DFT results

Pb substituting for Na (site 1 of 2) in Na2Li2NpO5 [Cm] (1 in 8) was studied in MS1, where its total spin moment per cell equals 5 μ_B and its max. atomic spin moment m_s equals 1.465 μ_B.
Within HISS, Ta substituting for W in WV2O6 [P42/mnm] (1 in 4) is found to have a total spin moment per cell of 15 μ_B and a max. atomic spin moment m_s of 1.648 μ_B.
Within revTPSS, the point defect Mo_{Mg} (site 2 of 2) in clinoenstatite-type MgGeO₃ (25% Mo-doped) (remark: doubtful: the moment doesn't fit the electron count, so bands are partly filled on this k-mesh) is found to have a total spin moment per cell of 2.821 μ_B and a max. atomic spin moment m_s of 2.454 μ_B.
Within rSCAN, the neutral point defect V_{Ta} (next to 3 N and 3 O) in SrTaNO₂ [Pm, no. 6] (supercell size: 30 atoms) is found to have a total spin moment per cell of 1 μ_B and a max. atomic spin moment m_s of 0.313 μ_B.
Within r²SCAN, the neutral point defect V_{Mg} (site 1 of 3) in CaMg₆ZnO₈ [P4/mmm, no. 123] (supercell size: 32 atoms) (remark: doubtful: the moment doesn't fit the electron count, so bands are partly filled on this k-mesh) is found to have a total spin moment per cell of 1.778 μ_B and a max. atomic spin moment m_s of 0.230 μ_B.
Within BLYP, the point defect Al_{Ta} in Ba₃SrTa₂O₉ [P-3m1, no. 164] (substituted fraction x = 1/4) is found to have a total spin moment per cell of 2.001 μ_B and a max. atomic spin moment m_s of 0.510 μ_B.
C substituting for P (site 2 of 2) in InGa2PAs2 [P3m1] (1 in 8) was studied in MS-B86bl (remark: doubtful: the moment doesn't fit the electron count, so bands are partly filled on this k-mesh), where its total spin moment per cell equals 0.552 μ_B and its max. atomic spin moment m_s equals 0.028 μ_B.
The neutral point defect V_{Au} in Li₇AuN₂ [Cmmm, no. 65] (supercell size: 40 atoms) was studied in MGGAC (remark: doubtful: the moment doesn't fit the electron count, so bands are partly filled on this k-mesh), where its total spin moment per cell equals 0.848 μ_B and its max. atomic spin moment m_s equals 0.014 μ_B.
Within r²SCAN+D3(BJ), the point defect Te_{I} (5-fold site) in CsCaI₃ [Cmcm, no. 63] (substituted fraction x = 1/18) is found to have a total spin moment per cell of 1 μ_B and a max. atomic spin moment m_s of 0.650 μ_B.
Within GGA-PBEsol, the neutral point defect Nᵢ in In₄NAs₃ [P-4m2, no. 115] (supercell size: 32 atoms) (remark: doubtful) is found to have a total spin moment per cell of 0.185 μ_B and a max. atomic spin moment m_s of 0.043 μ_B.
The point defect La_{Ba} in BaCrS₂ [P4/nmm, no. 129] (substituted fraction x = 1/8) was studied in GGA-PBEsol (remark: doubtful), where its total spin moment per cell equals 0.372 μ_B and its max. atomic spin moment m_s equals 3.199 μ_B.
Within GGA-PBEsol, the point defect Cr_{Mo} in CaMo₂O₄ [Imma, no. 74] (substituted fraction x = 1/8) (remark: doubtful) is found to have a total spin moment per cell of 0.206 μ_B and a max. atomic spin moment m_s of 2.389 μ_B.
The neutral point defect I_{Te} in K₂TeBr₄I₂ [C2/m, no. 12] (supercell size: 36 atoms) was studied in SOGGA, where its total spin moment per cell equals 1 μ_B and its max. atomic spin moment m_s equals 0.220 μ_B.
Within r²SCAN, the neutral point defect V_{In} (site 1 of 2) in NaScIn₂Cl₆ [R3, no. 146] (supercell size: 30 atoms) is found to have a total spin moment per cell of 1 μ_B and a max. atomic spin moment m_s of 0.391 μ_B.
Within r²SCAN, Ta substituting for Ni in Ba3NiO4 [R-3c] (1 in 4) is found to have a total spin moment per cell of 5 μ_B and a max. atomic spin moment m_s of 1.305 μ_B.
A neutral Ca vacancy in Rb2CaMgSb2 [P-4m2] (24-atom cell) was studied in r²SCAN, where its total spin moment per cell equals 2 μ_B and its max. atomic spin moment m_s equals 0.278 μ_B.
Within TASK, the neutral point defect B_{Al} in huntite-type NdAl₃B₄O₁₂ (supercell size: 40 atoms) is found to have a total spin moment per cell of 6 μ_B and a max. atomic spin moment m_s of 2.871 μ_B.
The point defect F_{O} (next to 3 Na, 2 Ni and 1 Pb) in Na₂NiPbO₄ [P2/m, no. 10] (12.5% F-doped) was studied in mTASK, where its total spin moment per cell equals 5 μ_B and its max. atomic spin moment m_s equals 1.726 μ_B.
The point defect Te_{I} (next to 1 Bi, 4 I, 4 O and 4 Y) in a sheet of YBiO₂I₂ (substituted fraction x = 1/8) was studied in rMS-RPBEl (remark: doubtful), where its total spin moment per cell equals 0.333 μ_B and its max. atomic spin moment m_s equals 0.132 μ_B.
Within PBEsol0, the neutral point defect V_{N} (site 1 of 4) in GaAl₇N₄P₄ [Cm, no. 8] (supercell size: 48 atoms) (remark: doubtful: the moment doesn't fit the electron count, so bands are partly filled on this k-mesh) is found to have a total spin moment per cell of 2 μ_B and a max. atomic spin moment m_s of 0.091 μ_B.
A neutral Ni vacancy (site 5 of 8) in FePtPd2Ni12 [Pmm2] (32-atom cell) was studied in GGA-PBEsol (remark: doubtful), where its total spin moment per cell equals 22.97 μ_B.
The point defect Cd_{Ta} (3-fold site) in hexagonal perovskite Ba₅Ta₄O₁₅ (substituted fraction x = 1/4) was studied in GGA-PBEsol, where its total spin moment per cell equals 3 μ_B and its max. atomic spin moment m_s equals 0.894 μ_B.
The neutral point defect V_{Mg} (next to 3 S and 1 Se) in Mg₂Zn₃S₄Se [Cm, no. 8] (supercell size: 30 atoms) was studied in SOGGA11 (remark: doubtful), where its total spin moment per cell equals 0.001 μ_B.
Within GGA-PBEsol, the neutral point defect Nᵢ in FeSb₄ [C222₁, no. 20] (supercell size: 30 atoms) (remark: doubtful: the moment doesn't fit the electron count, so bands are partly filled on this k-mesh) is found to have a total spin moment per cell of 0.640 μ_B and a max. atomic spin moment m_s of 0.277 μ_B.
The neutral point defect V_{In} in Li₂In₂STe₃ [C2, no. 5] (supercell size: 32 atoms) was studied in r²SCAN, where its total spin moment per cell equals 1 μ_B and its max. atomic spin moment m_s equals 0.297 μ_B.
Within LDA, the point defect H_{O} (4-fold site) in ferroelectric orthorhombic HfO₂ (substituted fraction x = 1/16) (remark: doubtful: the moment doesn't fit the electron count, so bands are partly filled on this k-mesh) is found to have a total spin moment per cell of 0.873 μ_B and a max. atomic spin moment m_s of 0.150 μ_B.
Within BEEF-vdW, the neutral point defect Vac_{Sr} in SrVP₂O₈ [C2/m, no. 12] (supercell size: 48 atoms) is found to have a total spin moment per cell of 2 μ_B and a max. atomic spin moment m_s of 0.631 μ_B.
Within HSE, the point defect Au_{Si} in chalcopyrite MgSiAs₂ (6.25% Au-doped) (remark: doubtful) is found to have a total spin moment per cell of 1 μ_B.
Within r²SCAN-L, the point defect Co_{Ga} in rock-salt GaN (25% Co-doped) (remark: doubtful: the moment doesn't fit the electron count, so bands are partly filled on this k-mesh) is found to have a total spin moment per cell of 0.768 μ_B and a max. atomic spin moment m_s of 0.881 μ_B.
Within optB88-vdW, the neutral point defect Hᵢ in K₂LiBO₃ [C2, no. 5] (supercell size: 28 atoms) is found to have a total spin moment per cell of 1 μ_B and a max. atomic spin moment m_s of 0.442 μ_B.
Within r²SCAN, the neutral point defect V_{As} (site 2 of 4) in Ga₂AlAs₂Sb [Pm, no. 6] (supercell size: 24 atoms) (remark: doubtful: the moment doesn't fit the electron count, so bands are partly filled on this k-mesh) is found to have a total spin moment per cell of 0.851 μ_B and a max. atomic spin moment m_s of 0.067 μ_B.
The point defect As_{Se} in Bi₂S₂Se [Immm, no. 71] (20% As-doped) was studied in HSE, where its total spin moment per cell equals 1 μ_B and its max. atomic spin moment m_s equals 0.401 μ_B.